DFT results

r2SCAN+rVV10 run on tetragonal BiSn₂Ca₂ in P4/mbm, No. 127 finished: Bi 6p electron count per atom (filled states) = 3.5, occupied Bi 6p band centre relative to EF = -2.73 eV
DFT-r2SCAN run on rhombohedral ordered Hg₀.₂₅Zn₀.₇₅CO₃ in R32, No. 155 finished: mean Bader basin volume V_Bader of Hg = 17.4 Å^3, mean Bader basin volume V_Bader of Zn = 8.8 Å^3, mean Bader basin volume V_Bader of C = 2.9 Å^3, mean Bader basin volume V_Bader of O = 12.4 Å^3
r2SCAN+rVV10 run on rhombohedral Sc₇CBr₁₂ in R3, No. 146 finished: valence-band hole effective mass within the ab plane = 7.7 m_e, hole mass parallel to the c-axis = 17 m_e
DFT-r2SCAN run on orthorhombic FeHfAs in Pnma, No. 62 finished: mean Bader basin volume V_Bader of Hf = 14.1 Å^3, mean Bader basin volume V_Bader of Fe = 12.9 Å^3, mean Bader basin volume V_Bader of As = 19.6 Å^3
r2SCAN+rVV10 run on Sr2SnSb4 in P-4m2 finished: λ_dip (reflectance) = 540 nm, reflectivity at the dip = 31 %
DFT-r2SCAN run on HfRhPdAl in F-43m finished: Fermi-level density of states g(EF) in the presence of SOC = 0.55 per eV per atom
DFT-r2SCAN run on monoclinic AuSc₄PSe₂ in P2/m, No. 10 finished: Fermi-level density of states g(EF) in the presence of SOC = 0.54 per eV per atom
DFT-r2SCAN run on Y2Au2Al in P4/mbm finished: computed electronic band gap = 0.00 eV
r2SCAN+U run on triclinic Fe₄O₅F₃ in P1, No. 1 finished: C45 = -1.2 GPa, C46 = -3.6 GPa, C56 = -1.3 GPa
DFT-r2SCAN run on Mn4Ge2CN in P-3m1 finished: intraband plasma frequency = 2.82 eV, vF,rms = 3.09 ×10⁵ m/s, product of electrical resistivity ρ and carrier mean free path λ = 21.3 ×10⁻¹⁶ Ω m², ωp,min = 2.40 eV, ωp,max = 3.00 eV, ρ0λ along the best axis = 19.6 ×10⁻¹⁶ Ω m²
DFT-r2SCAN run on monoclinic Zr₅N₂ in C2/c, No. 15 finished: Im ε_inter at ħω = 3 eV = 12, Im ε_inter at ħω = 5 eV = 7.3
DFT-r2SCAN run on orthorhombic Al₅Pd₄Y₂ in Fmmm, No. 69 finished: electronic DOS at the Fermi energy = 0.29 per eV per atom
r2SCAN+U run on tetragonal Cu₃LuBa₂O₆ in P4/mmm, No. 123 finished: Cu 3d electron count per atom (filled states) = 9.4, occupied Cu 3d band centre relative to the VBM = -3.46 eV, O 2p electron count per atom (filled states) = 5.2, occupied O 2p band centre relative to the VBM = -2.75 eV
r2SCAN+U run on monoclinic UHg₃Te₂Br₆ in C2/m, No. 12 finished: V/N = 35.7 Å³/atom
r2SCAN+rVV10 run on monoclinic Hg₃Tl₂Te₄ in C2/c, No. 15 finished: m*h (5° off [101̄]) = 0.24 m_e, mh* along [101] = 1.0 m_e, mh* along b = 2.0 m_e
DFT-r2SCAN run on tetragonal Ru₂CoMgC in P4/mmm, No. 123 finished: shear modulus of elasticity = 110 GPa, E-modulus = 280 GPa, Poisson ratio (ν) = 0.27, density = 7.97 g/cm3, incompressibility K = 204 GPa, universal elastic anisotropy index = 0.58
DFT-r2SCAN run on Ca3Cu in Pnma finished: Cu 3d electron count per atom (filled states) = 9.9, occupied Cu 3d band centre relative to EF = -2.95 eV
DFT-r2SCAN run on hexagonal cobalt monogermanide (CoGe) in P6₃/mmc, No. 194 finished: Re(ε) at 633 nm = -2.8, ε2 at 633 nm = 10
DFT-HSE06 run on triclinic TaLi₈O₆ in P1̄, No. 2 finished: computed Eg^dir = 1.80 eV
DFT-r2SCAN run on tetragonal Ga₂Sc₃ in P4/mbm, No. 127 finished: hyperbolic bandwidth = 0.00 eV, average interband ε₂ between 800 and 2500 nm = 44
r2SCAN+rVV10 run on monoclinic NpAg₂Tl₂Se₄ in C2/m, No. 12 finished: energy above hull (E_hull) = 0.0 meV atom⁻¹, cohesive energy per atom = 3.76 eV per atom, density = 8.30 g/cm3, E_form (SOC) = -0.745 eV per atom
r2SCAN+rVV10 run on Te3SeO8 in P-1 finished: electric field gradient Vzz at Se = -35.9 ×10²¹ V/m², (Vxx − Vyy)/Vzz at the Se site = 0.10
DFT-HSE06 run on monoclinic Hg₂PbCs₂Te₄ in C2/m, No. 12 finished: computed Eg^dir = 1.40 eV, computed Eg (with SOC) = 0.97 eV, computed direct gap Eg,dir with spin-orbit coupling included = 1.01 eV
DFT-r2SCAN run on orthorhombic In₂MnIO₈ in Cmmm, No. 65 finished: absolute value of eQV_zz/h at the indium nucleus = 174 MHz, In NQR frequency ν_NQR (highest line) = 28.8 MHz, electric field gradient Vzz at I = 5.50 ×10²¹ V/m², (Vxx − Vyy)/Vzz at the I site = 0.54, absolute value of eQV_zz/h at the iodine nucleus = 91.5 MHz, I NQR frequency ν_NQR (highest line) = 26.1 MHz